Formula  Theory  Remark  Electronic contribution to the dielectric constant  ε(0)
non-crystalline 42SiO₂–32HfO₂–26GeO₂ (mol%)  r2SCAN+rVV10  a learned potential made the glass; the cells have voids  2.85  7.25
non-crystalline Hf₀.₅₄Al₀.₄₆O₀.₇₀₈N₀.₇₀₈  r2SCAN+rVV10  a learned potential made the glass  4.97  18.8
non-crystalline As₃₁Sb₂₆S₂₅Se₁₈  r2SCAN+rVV10  a learned potential made the glass  10.5  23.6
non-crystalline 67.1SiO₂–22Y₂O₃–11CaO (mol%)  r2SCAN+rVV10  a learned potential made the glass  2.92  9.49
non-crystalline 91.3GeO₂–8.7Al₂O₃ (mol%)  r2SCAN+rVV10  a learned potential made the glass  2.66  6.57
non-crystalline 85ZrO₂–15HfO₂ (mol%)  r2SCAN+rVV10  a learned potential made the glass  4.64  21.8
non-crystalline Si₀.₆₉B₀.₃₁O₁.₄₅₉N₀.₂₅₇  r2SCAN+rVV10  a learned potential made the glass; the cells have voids  2.26  3.87
non-crystalline 35.2Ta₂O₅–59.2TiO₂–5.6Nb₂O₅ (mol%)  r2SCAN+rVV10  a learned potential made the glass  4.75  24.1
non-crystalline 80TeO₂–10Li₂O–10Nb₂O₅ (mol%)  r2SCAN+rVV10  a learned potential made the glass  4.35  24.8
non-crystalline Ge₁₃Se₅₆S₃₁  r2SCAN+rVV10  a learned potential made the glass  5.82  7.10
non-crystalline 73.4SnO₂–15.2In₂O₃–11.4Ga₂O₃ (mol%)  r2SCAN+rVV10  a learned potential made the glass  4.22  14.1
non-crystalline H₅₀B₂₀N₁₈C₁₂ (density 1.810 g/cm³)  r2SCAN+rVV10  a learned potential made the glass; the glass is under strong stress  3.60  4.95